Computed values

| formula | case | method | remark | nuclear quadrupole coupling constant C_Q of ¹⁷O [MHz] |
|---|---|---|---|---|
| melt-quenched amorphous InGaZnO₄ (quench rate 3 K/ps) | O atom (bonded to 1 In and 3 Ga; 3.02 Å from the defect) at an O vacancy (charge +2; the missing O was bonded to 3 In and 1 Zn; nearest metals In at 2.2 Å, In at 2.3 Å, In at 2.6 Å, Zn at 2.7 Å and Ga at 3.1 Å) | LAK on r²SCAN geometries | such values missed their lab check; a learned potential made the glass | 2.73 |